DFT results

Crystal	Symmetry	Case	Method	Average In 3d5/2 screening shift [eV]
In₃AsSe₆	P1̄	element: In	r²SCAN	0.73